Relaxed structures from a DFT study of the etch step (*O)Si(OH)3 + H2O(g) → *OH + Si(OH)4(g) (H2O breaking the last Si-O back bond, with a neighbouring group of the surface as the proton's relay; once the site has reacted with 2 H2O) on amorphous Si2N2O with 1.7 NH2, 3.4 OH and 3.4 NH per nm²

They can include metastable forms, forms that only their symmetry keeps from distorting, and reference structures, such as a clean host or a free molecule. Many lattices were held, and may come from another functional. Learned potentials proposed many of the starting structures, and made any amorphous part.

A slab (25 H, 37 N, 18 O and 34 Si atoms), relaxed in r2SCAN+rVV10 with the first 43 atoms held:
114
Lattice="10.922 0 0 0.0679 10.7905 0 0 0 27.5" pbc="T T F"
H 0.708 9.594 6
H 10.115 7.177 6.79
N 0.896 10.101 6.853
H 7.609 5.787 6.981
H 4.85 7.588 7.139
H 3.106 3.447 7.18
H 0.412 4.178 7.151
H 6.426 8.573 7.28
H 3.903 5.499 7.486
H 7.761 3.693 7.649
O 9.733 1.228 7.785
H 4.053 0.94 7.923
N 7.094 8.241 7.956
Si 10.594 10.637 7.956
N 2.712 3.195 8.079
Si 4.576 6.609 8.206
Si 7.427 6.565 8.23
Si 10.137 7.73 8.165
N 9.49 9.339 8.226
N 7.232 0.273 8.261
Si 1.631 9.395 8.302
H 3.095 9.39 8.338
N 7.762 3.069 8.437
Si 1.142 3.917 8.402
H 6.286 0.528 8.525
Si 8.35 1.501 8.583
N 0.922 7.84 8.628
Si 3.59 1.934 8.909
Si 7.85 9.495 8.861
N 6.018 6.035 9.082
N 8.939 6.819 9.06
N 0.775 10.541 9.269
N 3.588 7.161 9.469
O 0.424 2.97 9.571
N 1.164 5.246 9.554
Si 1.85 6.815 9.665
O 4.874 2.335 9.835
O 2.588 1.441 10.069
Si 8.107 3.356 10.133
N 8.503 1.684 10.305
N 9.365 4.446 10.44
Si 9.002 6.091 10.548
Si 0.161 4.258 10.594
Si 1.458 0.44 10.608
N 7.653 9.656 10.6
Si 6.161 5.461 10.73
N 6.685 3.824 10.952
Si 7.766 0.531 11.242
Si 3.831 7.167 11.186
Si 5.566 2.564 11.293
O 10.344 6.601 11.284
N 2.102 7.256 11.345
O 2.458 10.038 11.266
N 7.521 6.294 11.41
O 4.79 5.876 11.498
N 0.425 1.037 11.883
N 6.275 1.11 11.964
O 4.391 8.367 12.127
Si 1.814 8.784 12.064
N 0.143 9.11 12.064
N 0.43 4.019 12.317
Si 7.959 9.2 12.301
O 4.632 3.333 12.352
Si 10.437 7.639 12.544
N 8.789 10.727 12.527
Si 10.458 10.606 12.669
Si 0.829 2.414 12.867
N 8.836 7.916 12.946
Si 8.017 6.405 13.051
N 2.441 2.216 13.324
Si 5.918 0.169 13.424
N 6.61 9.316 13.357
Si 3.682 3.347 13.635
Si 3.999 8.969 13.65
Si 10.798 5.09 13.702
N 0.401 6.756 13.689
N 2.323 8.689 13.712
N 9.049 5.199 13.781
N 4.32 10.679 13.76
O 3.204 4.818 14.099
O 10.887 2.138 14.26
O 10.665 10.459 14.305
Si 3.212 1.096 14.42
N 6.983 6.527 14.399
H 7.318 1.559 14.503
O 6.639 0.908 14.721
Si 6.468 8.158 14.705
Si 1.398 7.68 14.773
N 4.794 8.2 14.934
N 4.245 2.395 14.96
N 0.653 4.567 15.137
Si 0.306 0.857 15.22
H 5.215 2.237 15.201
Si 8.034 5.37 15.218
H 4.277 7.453 15.395
N 1.974 0.603 15.488
H 0.379 3.672 15.512
O 7.402 3.877 15.503
Si 2.284 5.017 15.469
H 10.793 9.088 15.49
N 2.376 6.689 15.775
O 0.52 8.49 15.89
O 7.372 8.686 15.973
H 7.298 9.638 16.108
H 2.228 10.649 16.152
H 3.386 3.39 16.407
H 6.949 3.818 16.351
H 9.537 0.903 16.674
O 10.495 0.964 16.66
O 2.858 4.156 16.715
N 8.595 6.006 16.675
H 8.693 7.012 16.747
H 2.245 6.928 16.753
H 9.301 5.523 17.21
